Task: estimate the N12 result for UNi2Sn (Fm-3m).
Answer: density of states within about 0.2 eV of the Fermi energy 1.592 states/eV per atom, mean Fermi velocity ⟨v_F⟩ 1.483 10⁵ m/s, shear modulus (VRH average) 47.14 GPa, Hill Young's modulus E_H 127.8 GPa, stiffness matrix element C11 241.8 GPa and stiffness matrix element C12 101.2 GPa

Q: What does vdW-DF give for IrCu3Al3 (R3m)?
A: The density of states within about 0.2 eV of the Fermi energy is 0.352 states/eV per atom.

Task: estimate the HSE06 result for MnFe3PtNi (Pmm2) (at 5 GPa).
Answer: density of states within about 0.2 eV of the Fermi energy 0.280 states/eV per atom, spin polarization near the Fermi level -29.92 % and largest local spin magnetic moment μ_spin 3.672 μB

Q: What does BLYP give for AgCu4NiSn2 (Pm) (+2% biaxial strain in the (010) plane, other dimensions held)?
A: The density of states within about 0.2 eV of the Fermi energy is 0.389 states/eV per atom.

Q: What does HSE06 give for In2AlP2Sb (P-3m1)?
A: The density of states within about 0.2 eV of the Fermi energy is 0.315 states/eV per atom.

Q: What does LDA give for TiZr2C2 (Immm) (+3% biaxial strain in the (001) plane, other dimensions held)?
A: The density of states within about 0.2 eV of the Fermi energy is 0.529 states/eV per atom.

Task: estimate the r2SCAN result for Hg2ZnSb2 (P3m1) (-1% biaxial strain in the (0001) plane).
Answer: density of states within about 0.2 eV of the Fermi energy 0.410 states/eV per atom, strain-induced change in total energy 1.501 meV/atom and average in-plane normal stress (+ tensile, − compressive) -0.837 GPa

Task: estimate the HSE12s result for HfFePd6 (P4/mmm).
Answer: density of states within about 0.2 eV of the Fermi energy 0.174 states/eV per atom, spin polarization near the Fermi level 8.91 % and largest local spin magnetic moment μ_spin 4.095 μB

Task: estimate the r2SCAN result for ScPtCuIn (F-43m).
Answer: density of states within about 0.2 eV of the Fermi energy 0.493 states/eV per atom and mean Fermi velocity ⟨v_F⟩ 5.940 10⁵ m/s

Task: estimate the WC result for U2Rh2Ga (P4/mbm).
Answer: density of states within about 0.2 eV of the Fermi energy 2.168 states/eV per atom, spin polarization near the Fermi level 48.52 % and largest local spin magnetic moment μ_spin 1.108 μB

Task: estimate the PBEsol result for RePd5Sn (P4/mmm).
Answer: density of states within about 0.2 eV of the Fermi energy 0.917 states/eV per atom

Q: What does SOGGA give for Ba2CaRuSe6 (I4/m) (+2.4% biaxial strain in the (001) plane)?
A: The density of states within about 0.2 eV of the Fermi energy is 0.693 states/eV per atom, the spin polarization near the Fermi level is -37.35 % and the largest local spin magnetic moment μ_spin is 0.760 μB.

Task: estimate the r2SCAN result for Sr2RhCdN (P4/mmm) (+2% uniaxial strain along [001]).
Answer: density of states within about 0.2 eV of the Fermi energy 0.385 states/eV per atom, strain-induced change in total energy 5.972 meV/atom and uniaxial normal stress (compression negative) 4.182 GPa

Task: estimate the r2SCAN result for Ag3Cu2NiSn2 (R3m) (at 16 GPa).
Answer: density of states within about 0.2 eV of the Fermi energy 0.281 states/eV per atom

Task: estimate the PBEsol result for Na4Si3Ge (Pmm2) (+0.5% biaxial strain in the (010) plane).
Answer: density of states within about 0.2 eV of the Fermi energy 0.268 states/eV per atom, strain-induced change in total energy 0.336 meV/atom and average in-plane normal stress (+ tensile, − compressive) 0.410 GPa

Q: What does optB88-vdW give for PtAgBr6 (C2/m)?
A: The density of states within about 0.2 eV of the Fermi energy is 0.529 states/eV per atom.